Task: estimate the AM05 result for Ta3Co3GeSi2 (space group P-6).
Answer: ΔHf -0.61 eV atom⁻¹

Q: What does revPBE give for monoclinic GeSiO4 (space group P2_1/c, No. 14) (remark: doubtful: it includes the strain energy of another functional's geometry)?
A: The ΔHf is -1.85 eV atom⁻¹.

Q: What does rev-vdW-DF2 give for MoTiTe4 (space group P-6m2)?
A: The ΔHf is -0.42 eV atom⁻¹.

Q: What does DFT-PBE give for tetragonal Co4NiSn10 (space group I4/mmm, No. 139) (remark: doubtful: it includes the strain energy of another functional's geometry)?
A: The ΔHf is -0.05 eV atom⁻¹.

Q: What does DFT-PBE give for orthorhombic CsNaCd8P6 (space group Pmmm, No. 47)?
A: The ΔHf is -0.12 eV atom⁻¹.

Task: estimate the DFT-PBE result for tetragonal Nb2HfCN2 (space group I4/mmm, No. 139) (remark: doubtful: it includes the strain energy of another functional's geometry).
Answer: ΔHf -1.16 eV atom⁻¹

Task: estimate the DFT-PBEsol result for GaBSb2 (space group P3m1).
Answer: ΔHf 0.31 eV atom⁻¹

Task: estimate the DFT (r2SCAN) result for orthorhombic PbAl2HfO6 (space group Imm2, No. 44) (remark: doubtful: it includes the strain energy of another functional's geometry).
Answer: ΔHf -2.93 eV atom⁻¹

Task: estimate the PBE+U result for orthorhombic EuIr2B2 (space group Fddd, No. 70).
Answer: ΔHf -0.64 eV atom⁻¹

Q: What does DFT-PBE give for monoclinic Sb4GaVO10 (space group Cm, No. 8)?
A: The ΔHf is -1.64 eV atom⁻¹.

Task: estimate the DFT-PBEsol result for orthorhombic ScWSiGe (space group Pmc2_1, No. 26).
Answer: ΔHf -0.30 eV atom⁻¹

Q: What does DFT-PBEsol give for Al4PSb3 (space group Cmmm)?
A: The ΔHf is 0.11 eV atom⁻¹.